1. rhombohedral MgCd₂PuO₆ in R3, rhombohedral: r²SCAN+U nearest neighbours (Pu–O) 2.07 Å, nearest neighbours (Mg–O) 2.08 Å, nearest neighbours (Cd–O) 2.21 Å